Q: What does PBEsol+DMFT give for TiNbCo16 in C2/m?
A: The calculated band gap is 0.00 eV.

Task: estimate the HISS result for Ca<sub>2</sub>Pt<sub>2</sub>In (010) in C2/c (11.3 Å film).
Answer: calculated band gap 0.00 eV